First-principles data

tetragonal Mg₃IrAu₂ [P4/mmm, no. 123] by BEEF-vdW => electronic density of states near the Fermi level (within about 0.4 eV) 0.309 states/eV per atom
tetragonal AuCu₂GaS₄ [I-42m, no. 121], P_S center, 1 out of 16 by HSE => electronic density of states near the Fermi level (within about 0.4 eV) 0.413 states/eV per atom